First-principles data

We ran PET-MAD-S 1.6 (machine-learned potential) on AlIn$_2$P$_2$Sb [I$\bar{4}$m2] (+1.5% biaxial strain in the (001) plane) (remark: without LO-TO splitting) and found that its top optical phonon is 373 cm-1.